First-principles data

formula & space group & functional & result \\
\hline
CrIn₂CdCl₆ & I4/m & r2SCAN+U+rVV10 & site-resolved magnetic moment (Cr) 3.43 Bohr magnetons \\
InTi₂Sc & Ama2 & r²SCAN & site-resolved magnetic moment (Sc) 0.37 Bohr magnetons; site-resolved magnetic moment (In) -0.08 Bohr magnetons \\
ScVCo & Imma & r²SCAN & site-resolved magnetic moment (Sc) 0.08 Bohr magnetons; site-resolved magnetic moment (V) 0.61 Bohr magnetons; site-resolved magnetic moment (Co) -0.41 Bohr magnetons \\
CeTl₂CsF₆ & P2₁/c & r2SCAN+U & site-resolved magnetic moment (Ce) 0.93 Bohr magnetons \\
V₃ZrS₆ & P6₃22 & r²SCAN & site-resolved magnetic moment (Zr) 0.05 Bohr magnetons \\
Cu₂NaCs₂Cl₆ & C2/m & r2SCAN+rVV10 & site-resolved magnetic moment (Cu) 0.33 Bohr magnetons \\
TiNa₆Br₈ & R3̄m & r2SCAN+U+rVV10 & site-resolved magnetic moment (Ti) 1.66 Bohr magnetons \\
RhAlCa₂O₆ & P2₁/c & r²SCAN & site-resolved magnetic moment (Rh) 0.84 Bohr magnetons \\
Rb3Tl3CrCl8 & C2/m & r2SCAN+U+rVV10 & site-resolved magnetic moment (Cr) 3.50 Bohr magnetons \\
Ga₂Ce & P6/mmm & r²SCAN & site-resolved magnetic moment (Ce) 0.94 Bohr magnetons \\
ScLaAs & P4/nmm & r2SCAN+rVV10 & site-resolved magnetic moment (La) 0.23 Bohr magnetons; site-resolved magnetic moment (Sc) 0.22 Bohr magnetons \\
InFe₂Y & Pmma & r²SCAN & site-resolved magnetic moment (Y) -0.17 Bohr magnetons; site-resolved magnetic moment (In) -0.05 Bohr magnetons \\
C₁₀H₃₂CoN₆O₁₆S₂ & P1̄ & r2SCAN+U+rVV10 & site-resolved magnetic moment (Co) 2.65 Bohr magnetons \\
CmZr₂F₁₂ & C2/m & r²SCAN & Cm magnetic moment 5.82 Bohr magnetons \\
AuLiK₃O₄ & C2/c & r²SCAN & site-resolved magnetic moment (Au) 0.17 Bohr magnetons \\
Rh₆Th₂B & Fm3̄m & r²SCAN & site-resolved magnetic moment (Th) -0.03 Bohr magnetons; site-resolved magnetic moment (Rh) 0.17 Bohr magnetons \\
KNp2Cl8 & P-1 & r2SCAN+rVV10 & site-resolved magnetic moment (Np) 3.31 Bohr magnetons \\
Np₂O₉P₂ & Cmce & r²SCAN & site-resolved magnetic moment (Np) 2.48 Bohr magnetons \\
KGd(SeO4)2 & P-3m1 & r²SCAN & site-resolved magnetic moment (Gd) 6.85 Bohr magnetons \\
YbO₂H & Pnma & r²SCAN & site-resolved magnetic moment (Yb) 0.94 Bohr magnetons \\
MnY₂Na₃Se₆ & C2/m & r²SCAN & site-resolved magnetic moment (Mn) 3.98 Bohr magnetons \\
Np₃Cs₇O₆Cl₁₂ & I4̄3d & r2SCAN+U & site-resolved magnetic moment (Np) 1.07 Bohr magnetons; site-resolved magnetic moment (O) -0.06 Bohr magnetons \\
TiSrRbBr₆ & Cc & r2SCAN+U+rVV10 & site-resolved magnetic moment (Ti) 0.88 Bohr magnetons \\
hexagonal Laves phase Be₂Fe & - & r²SCAN & site-resolved magnetic moment (Fe) 2.39 Bohr magnetons \\